Computed values

| formula | case | theory | remark | result |
|---|---|---|---|---|
| isolated neutral As–Pb diatomic system | zero of energy at infinitely separated atoms, lowest electronic state obtained | scalar-relativistic MP2 | not checked against measurements; lacks spin-orbit coupling, which matters here | interaction energy (1.8 Å apart) 4.117 eV; interaction energy (2 Å apart) -0.219 eV; interaction energy (2.2 Å apart) -1.793 eV |
| isolated neutral Se–Kr diatomic system | zero of energy at infinitely separated atoms, lowest electronic state obtained | scalar-relativistic r2SCAN | not checked against measurements | interaction energy (0.7 Å apart) 617.4 eV; interaction energy (0.8 Å apart) 371.6 eV; interaction energy (0.9 Å apart) 237.4 eV; interaction energy (1 Å apart) 157.1 eV; interaction energy (1.1 Å apart) 105.5 eV; interaction energy (1.2 Å apart) 70.90 eV |
| isolated neutral Nb–Te diatomic system | zero of energy at infinitely separated atoms, lowest electronic state obtained | scalar-relativistic CCSD(T) | not checked against measurements | interaction energy (2.4 Å apart) -3.888 eV |
| isolated neutral K–Ni diatomic system | zero of energy at infinitely separated atoms, lowest electronic state obtained | scalar-relativistic MP2 | not checked against measurements; far from CCSD(T), as second order isn't enough | interaction energy (1.3 Å apart) 12.62 eV; interaction energy (1.4 Å apart) 6.432 eV |
| isolated neutral Si–Ti diatomic system | zero of energy at infinitely separated atoms, lowest electronic state obtained | scalar-relativistic CCSD(T) | not checked against measurements | interaction energy (2 Å apart) -1.205 eV |
| isolated neutral P–Ga diatomic system | zero of energy at infinitely separated atoms, lowest electronic state obtained | scalar-relativistic ωB97M-V | not checked against measurements | interaction energy (0.2 Å apart) 8829.0 eV; interaction energy (0.25 Å apart) 5520.5 eV; interaction energy (0.3 Å apart) 3590.4 eV; interaction energy (0.35 Å apart) 2414.1 eV; interaction energy (0.4 Å apart) 1687.3 eV; interaction energy (0.45 Å apart) 1223.2 eV |
| an isolated pair of neutral Ne and K atoms | lowest electronic state found, relative to the separate atoms | scalar-relativistic r2SCAN | not checked against measurements | interaction energy (0.9 Å apart) 69.89 eV; interaction energy (1 Å apart) 48.92 eV; interaction energy (1.1 Å apart) 35.17 eV; interaction energy (1.2 Å apart) 25.19 eV; interaction energy (1.3 Å apart) 17.69 eV; interaction energy (1.4 Å apart) 12.18 eV |
| isolated neutral Ni–Tl diatomic system | zero of energy at infinitely separated atoms, lowest electronic state obtained | scalar-relativistic ωB97M-V | not checked against measurements | interaction energy (0.8 Å apart) 479.7 eV; interaction energy (0.9 Å apart) 295.1 eV |
| isolated neutral Si–Ru diatomic system | zero of energy at infinitely separated atoms, lowest electronic state obtained | scalar-relativistic PBE0 | not checked against measurements | interaction energy (1.1 Å apart) 59.00 eV; interaction energy (1.2 Å apart) 35.34 eV; interaction energy (1.3 Å apart) 20.72 eV; interaction energy (1.4 Å apart) 11.54 eV; interaction energy (1.5 Å apart) 5.547 eV; interaction energy (1.6 Å apart) 1.563 eV |
| isolated neutral Ca–Pt diatomic system | zero of energy at infinitely separated atoms, lowest electronic state obtained | scalar-relativistic r2SCAN | not checked against measurements | interaction energy (0.7 Å apart) 673.4 eV; interaction energy (0.8 Å apart) 393.0 eV; interaction energy (0.9 Å apart) 234.8 eV |
| an isolated pair of neutral V and Fe atoms | lowest electronic state found, relative to the separate atoms | scalar-relativistic PBE0 | not checked against measurements | interaction energy (1.1 Å apart) 27.09 eV; interaction energy (1.2 Å apart) 13.72 eV; interaction energy (1.3 Å apart) 6.338 eV; interaction energy (1.4 Å apart) 2.617 eV; interaction energy (1.5 Å apart) 0.886 eV; interaction energy (1.6 Å apart) -0.023 eV |
| isolated neutral Al–Pb diatomic system | zero of energy at infinitely separated atoms, lowest electronic state obtained | scalar-relativistic LDA | not checked against measurements | interaction energy (0.25 Å apart) 9978.1 eV; interaction energy (0.3 Å apart) 6412.7 eV; interaction energy (0.35 Å apart) 4331.9 eV; interaction energy (0.4 Å apart) 3029.5 eV; interaction energy (0.45 Å apart) 2164.4 eV; interaction energy (0.5 Å apart) 1575.3 eV |
| an isolated pair of neutral Na and Ni atoms | lowest electronic state found, relative to the separate atoms | scalar-relativistic ωB97M-V | not checked against measurements | interaction energy (1.6 Å apart) 2.779 eV; interaction energy (1.8 Å apart) 0.643 eV; interaction energy (2 Å apart) -0.538 eV; interaction energy (2.2 Å apart) -1.116 eV |
| isolated neutral Ti–Kr diatomic system | zero of energy at infinitely separated atoms, lowest electronic state obtained | scalar-relativistic ωB97M-V | not checked against measurements | interaction energy (0.25 Å apart) 8475.6 eV; interaction energy (0.3 Å apart) 5551.7 eV; interaction energy (0.35 Å apart) 3859.7 eV; interaction energy (0.4 Å apart) 2669.0 eV; interaction energy (0.45 Å apart) 1875.6 eV; interaction energy (0.5 Å apart) 1361.4 eV |
| isolated neutral Si–Cu diatomic system | zero of energy at infinitely separated atoms, lowest electronic state obtained | scalar-relativistic MP2 | not checked against measurements | interaction energy (1.1 Å apart) 33.45 eV; interaction energy (1.2 Å apart) 20.79 eV; interaction energy (1.3 Å apart) 12.72 eV; interaction energy (1.4 Å apart) 7.414 eV; interaction energy (1.5 Å apart) 3.730 eV; interaction energy (1.6 Å apart) 1.224 eV |
| isolated neutral Be–Ag diatomic system | zero of energy at infinitely separated atoms, lowest electronic state obtained | scalar-relativistic MP2 | not checked against measurements | interaction energy (0.9 Å apart) 53.71 eV; interaction energy (1 Å apart) 32.82 eV; interaction energy (1.1 Å apart) 20.33 eV; interaction energy (1.2 Å apart) 12.64 eV; interaction energy (1.3 Å apart) 7.728 eV; interaction energy (1.4 Å apart) 4.509 eV |